Simulation summary

- reaction Ta((CH3)3CN)(N(CH3)2)3(NH2)* → Ta((CH3)3CN)(N(CH3)2)3* + NH2* on N-terminated ε-TaN(10-11): r²SCAN+rVV10//rev-vdW-DF2 (remark: this method puts whole depositions too far uphill) reaction energy E_rxn, non-interacting separate adsorbates -1.15 eV
- dissociation of adsorbed CH3OH into adsorbed CH3 and OH on Ir(211) with 1.6 cyclopentadienyl (Cp) per nm² already adsorbed, lateral cell area: 1.82 nm²: rev-vdW-DF2 (remark: not checked against measurements) reaction energy E_rxn, non-interacting separate adsorbates -1.08 eV
- the reaction Al(iPr-amd)I* → Al(iPr-amd)* + I* on Al/Cu-terminated θ-CuAl2(101), iPr-amd: N,N'-diisopropylacetamidinate: r²SCAN+rVV10//rev-vdW-DF2 (remark: this method puts whole depositions too far uphill) reaction energy E_rxn, non-interacting separate adsorbates 0.14 eV
- the reaction cyclo[C(CHC)CH(O)CHCCH]* → CHCCHCH(O)CCHC* on Rh(100): optB88-vdW//rev-vdW-DF2 (remark: not checked against measurements) reaction energy E_rxn, non-interacting separate adsorbates -0.51 eV
- amorphous SiO2 surface with an OH density of 4.1 nm⁻², reaction O-H* + O-SnCl3* → (O)2SnCl2* + HCl (later ligand exchange; following O-H* + SnCl4 → O-SnCl3* + HCl; the grafted Sn is bonded to one O and one OH of the surface), lateral cell area of 1.45 nm²: HSE06-D3(BJ)//r²SCAN+rVV10 (remark: not checked against measurements; one patch of a glass that a learned potential made) energy change of reaction, final state = separated products 0.88 eV, ΔEr to the adsorbed product state, prior to desorption 0.49 eV, desorption energy of the gas-phase product 0.39 eV
- reaction Ru(EtCp)* → Ru* + (EtCp)* on Al/Ru-terminated RuAl(110): rev-vdW-DF2 (remark: this method puts whole depositions too far uphill) reaction energy E_rxn, non-interacting separate adsorbates 0.93 eV
- Ta(110) with a terrace Br coverage of 0.8 nm⁻², etch step *TaBr3 + *Br → TaBr4(g) (the Ta is an adatom, and takes Br from the terrace), A = 1.23 nm² per surface cell: rev-vdW-DF2//r²SCAN+rVV10 (remark: not checked against measurements; the open-shell product is less sure) reaction energy with the separated products as the final state 5.77 eV, desorption energy of the gas-phase product from its most stable adsorbed configuration found 5.30 eV
- reaction ScBr* → Sc* + Br* on Sc/Si-terminated ScSi(010) (axes c < a < b): rev-vdW-DF2 (remark: this method puts whole depositions too far uphill) reaction energy E_rxn, non-interacting separate adsorbates 0.48 eV
- dissociation of adsorbed Al(CH3)3 into adsorbed Al(CH3)2 and CH3 on the Al/Sc-terminated Al3Sc(111) surface bearing 5.2 I atoms per nm², lateral cell area: 1.16 nm²: optB88-vdW//rev-vdW-DF2 (remark: this method puts whole depositions too far uphill; the layer rearranges into a higher form than its reference, and a lower one may exist) reaction energy E_rxn, non-interacting separate adsorbates -0.14 eV
- CH2NCH2(ads) → CH2NCH(ads) + H(ads) on Al-terminated Ni2Al3(10-11): RPBE//rev-vdW-DF2 (remark: not checked against measurements) reaction energy E_rxn, non-interacting separate adsorbates 0.12 eV
- hydroxylated monoclinic HfO2(-111), with 2.3 terminal OH and 2.3 bridging OH per nm², reaction O-H* + O-Sn(NMe2)3* → (O)2Sn(NMe2)2* + HNMe2 (later ligand exchange; following O-H* + Sn(NMe2)4 → O-Sn(NMe2)3* + HNMe2; the grafted Sn is bonded to two O of the surface), 1.31 nm² cell: RPBE//r²SCAN+rVV10 (remark: not checked against measurements) reaction energy to the separated products at the best site found 0.17 eV, ΔEr to the adsorbed product state, prior to desorption 0.40 eV
- otherwise clean Si(001)-2×1, with its top layer of Ge, reaction GeCl3* → GeCl2* + Cl* (decomposition of an adsorbed fragment; the group's Cl moves to a surface Ge atom that is two bonds from its site, and its Ge atom bonds to a surface Ge atom that is two bonds from its site) at the two atoms of one dimer (Ge-GeCl3 and Ge-Cl), 2.36 nm² cell: r²SCAN+rVV10 (remark: not checked against measurements; a state with two lone dangling bonds may have a lower, spin-polarized form) reaction energy ΔE -0.21 eV
- (110) MgF2 surface, ligand transfer F* + SiCl3(CH3) → Cl* + SiFCl2(CH3), which hands Cl to a top Mg atom (originally bonded to 5 F), A = 1.58 nm² per surface cell: RPBE//r²SCAN+rVV10 (remark: not checked against measurements; the ligand ends on another atom) energy of reaction between the separated reactants and the separated products 0.08 eV, desorption energy of the volatile product -0.56 eV
- Ge(100)-(2×1), with one F on each dimer atom, etch step (*Ge)2(*GeF)GeF + F(g) → (*Ge)(*GeF)GeF2 + *Ge• (F• breaking the Ge-Ge back bond), 1.28 nm² cell: RPBE//r²SCAN+rVV10 (remark: not checked against measurements; a structure isn't fully relaxed; its electronic state is in doubt) ΔE from the separated reactants to the product -2.93 eV
- (2×1)-reconstructed Si(100) surface with one NH2/H pair on every dimer and all NH2 on the same side of the row, etch step (*Si)2(*SiH)Si(NH2) + HBr(g) → (*Si)2(*SiH)SiBr + NH3(g) (HBr replacing NH2), 1.18 nm² slab model: HSE06-D3(BJ)//r²SCAN+rVV10 with a ωB97M-V cluster correction (remark: not checked against measurements) net energy change from isolated reactants to isolated products -0.82 eV, reaction energy before product desorption (relative to isolated reactants) -1.06 eV, desorption energy E_des of the volatile product 0.24 eV
- dissociation of adsorbed CH3OH into adsorbed CH3 and OH on Ru(0001) with 1.3 cyclopentadienyl (Cp) per nm² already adsorbed, lateral cell area: 1.59 nm²: RPBE//rev-vdW-DF2 (remark: not checked against measurements) reaction energy E_rxn, non-interacting separate adsorbates -0.61 eV
- adsorbed CH3C(O)CHC(CH2)O → adsorbed CH3CCHC(CH2)O + adsorbed O on η2-CuAl(001) with Al/Cu termination, lattice axes labelled so that b < c < a: r²SCAN+rVV10//rev-vdW-DF2 (remark: not checked against measurements) reaction energy E_rxn, non-interacting separate adsorbates 0.05 eV
- the reaction CH3C(CH2)NH2* → CH3C(CH)NH2* + H* on Pt(111): r²SCAN+rVV10//rev-vdW-DF2 (remark: not checked against measurements) reaction energy E_rxn, non-interacting separate adsorbates 0.05 eV
- amorphous Si3N4 with 4.3 F and 4.3 NH per nm², etch step (*N)SiF3 + ClF3(g) → *N(ClF2) + SiF4(g) (ClF3 breaking the last Si-N back bond; once the site has reacted with 2 HF), at the Si that starts bonded to F at 1.57, F at 1.58, F at 1.58 and N at 1.67 Å, whose 1.67 Å bond breaks, 1.16 nm² cell: HSE06-D3(BJ)//r²SCAN+rVV10 (remark: not checked against measurements; its edge-sharing tetrahedra may be unusually reactive; one patch of a glass that a learned potential made; one site of one small amorphous model; the surface is metastable, as it has a lower form) net energy change from isolated reactants to isolated products -1.91 eV
- reaction H2* + Cl* → HCl* + H* on Si-terminated CoSi2(111) precovered with 9.9 Cl per nm², lateral cell area: 1.12 nm²: RPBE//rev-vdW-DF2 (remark: not checked against measurements; the surface itself rearranges; the layer rearranges into a lower form than its reference; the layer has a lower arrangement that the search missed; may include a further rebuilding of the surface) reaction energy E_rxn, non-interacting separate adsorbates -0.51 eV
- surface reaction Al(CH3CH(CH2)CH3)Cl(ads) → Al(CH3CH(CH2)CH3)(ads) + Cl(ads) on NiAl(100) with Al termination: rev-vdW-DF2 (remark: this method puts whole depositions too far uphill) reaction energy E_rxn, non-interacting separate adsorbates -0.55 eV
- reaction Si3H8* → SiH3SiH2* + SiH3* on Si-terminated Mo3Si(110) whose surface already holds 3.7 N(CH3)2 per nm², lateral cell area: 1.35 nm²: optB88-vdW//rev-vdW-DF2 (remark: not checked against measurements; the layer rearranges into a higher form than its reference, and a lower one may exist; an adsorbate has partly split; the search may have missed a lower arrangement of the layer) reaction energy E_rxn, non-interacting separate adsorbates -0.65 eV
- amorphous phase of Y2O3, reaction Y-O + NH3 → Y-NH2 + H-O of one molecule with one Y-O bond, single representative site, r(Y–O) = 2.44 Å, 6 O on the attacked Y, 4 Y on the leaving O, angles to the bond 100°/106°/142°: rev-vdW-DF2 on r²SCAN+rVV10 geometries (remark: the same calculation in r2SCAN+rVV10 missed its lab check on reaction energies; a learned potential made the glass; other bonds change too; the search is unsure in glasses with a metal; the attacked bond doesn't fully break; counted from a lower form of the glass) reaction energy ΔE referenced to the isolated molecule and the bare glass, negative if favorable 0.68 eV
- reaction ZrF* + H* → Zr* + HF* on Al-terminated D023-ZrAl3(110): rev-vdW-DF2 (remark: this method puts whole depositions too far uphill) reaction energy E_rxn, non-interacting separate adsorbates 2.58 eV
- hydrogenated amorphous silicon carbonitride (SiCN:H) with 21% H (modelled as Si46N32C26H28), reaction Si-C + H2 → Si-H + H-C of one molecule with one Si-C bond, at one 1.9 Å bond picked as typical, with the attacked Si bonded to 3 N and 1 C, and the leaving C to 1 H and 3 Si at angles of 87°, 123° and 136° to the bond: r²SCAN+rVV10 (remark: this method missed its lab check on reaction energies; the glass is a bond-switching model; this glass's gap and easiest reactions may be those of defects) reaction energy ΔE referenced to the isolated molecule and the bare glass, negative if favorable 2.09 eV
- reaction Hf(CpH)(NH2)Cl* → Hf(NH2)Cl* + CpH* on Hf/N-terminated HfN(100): rev-vdW-DF2 (remark: this method puts whole depositions too far uphill) reaction energy E_rxn, non-interacting separate adsorbates 0.50 eV
- reaction Ni(Me-amd)2* + H* → Ni(Me-amd)* + HMe-amd* on Ni(111), HMe-amd: N,N'-dimethylacetamidine, Me-amd: N,N'-dimethylacetamidinate: RPBE//rev-vdW-DF2 (remark: this method puts whole depositions too far uphill) reaction energy E_rxn, non-interacting separate adsorbates -0.20 eV
- reaction of adsorbed MoF5 with adsorbed Si to form adsorbed MoF4 and adsorbed SiF on the Si-terminated (110) facet of Mo5Si3: rev-vdW-DF2 (remark: this method puts whole depositions too far uphill) reaction energy E_rxn, non-interacting separate adsorbates -0.66 eV
- I elimination from cyclo[C(CH3)(SiI2)CHCHCHCH]* to cyclo[C(CH3)(SiI)CHCHCHCH]* + I* on HfSi(210) with Si termination (axes b < c < a): rev-vdW-DF2 (remark: not checked against measurements) reaction energy E_rxn, non-interacting separate adsorbates -0.20 eV
- reaction Ti(CH3CH(CH3)O)2* + H* → Ti(CH3CH(CH3)O)* + CH3CH(CH3)OH* on Si/Ti-terminated C54-TiSi2(131) (axes a < b < c): RPBE//rev-vdW-DF2 (remark: this method puts whole depositions too far uphill) reaction energy E_rxn, non-interacting separate adsorbates 1.44 eV
- SiO2 glass with six Si atoms per OH group (represented by Si36O75H6), reaction Si-OH + CH3OH → Si-OCH3 + H2O of one molecule with one Si-OH bond, at a representative 1.61 Å Si–O bond, with the attacked Si coordinated by 4 O, and the leaving O by 1 H and 1 Si at 122° to that bond: r²SCAN on r²SCAN+rVV10 geometries (remark: the same calculation in r2SCAN+rVV10 missed its lab check on reaction energies; the glass is a bond-switching model) reaction energy ΔE (from the isolated molecule and bare glass, byproduct released as gas, negative if favorable) 0.24 eV
- elementary step NiCl2* → NiCl* + Cl* on the Si termination of NiSi2(111) at 6.1 nm⁻² I precoverage, lateral cell area: 1.15 nm²: rev-vdW-DF2 (remark: this method puts whole depositions too far uphill; a bond is so stretched that an adsorbate may be little more than its pieces; an adsorbed state may be short-lived) reaction energy E_rxn, non-interacting separate adsorbates -0.32 eV